Q: What does PET-OMAD-S (machine-learned potential) give for BrPb₂Sb (#166)?
A: The bulk modulus K is 41 GPa.

Task: estimate the hybrid DFT (HSE06) result for Pt₃Si₂Sr (#191).
Answer: bulk modulus K 152 GPa

Q: What does PET-MAD-S 1.6 (machine-learned potential) give for ZrCuGaAl (Pmmm)?
A: The bulk modulus K is 106 GPa.

Q: What does DFT (r2SCAN) give for TaRh (P4/mmm)?
A: The bulk modulus K is 256 GPa.

Task: estimate the DFT (LDA) result for GaRhSr (#129).
Answer: bulk modulus K 51 GPa

Q: What does PET-OMAD-S (machine-learned potential) give for MoSi (#129)?
A: The bulk modulus K is 209 GPa.

Task: estimate the MACE-MPA-0 (machine-learned potential) result for SSbZr₂ (#160).
Answer: bulk modulus K 122 GPa

Task: estimate the hybrid DFT (HSE06) result for Mo2GaC (P-6m2).
Answer: bulk modulus K 240 GPa

Q: What does SevenNet-0 (machine-learned potential) give for CaMgN₄Si₂ (#82)?
A: The bulk modulus K is 141 GPa.

Task: estimate the DFT (PBEsol) result for Co₃NPt (#221).
Answer: bulk modulus K 266 GPa

Q: What does PET-OMat-S (machine-learned potential) give for Hf₂MnN (#63)?
A: The bulk modulus K is 144 GPa.

Q: What does PET-OMat-S (machine-learned potential) give for AgAuCaMg (#216)?
A: The bulk modulus K is 50 GPa.